Computed values

r2SCAN meta-GGA gives delafossite ScAgO2 a static k value of 12.2.
r²SCAN+U and HSE06 gives SrFeC2O6 (space group #2) a static k value of 10.1.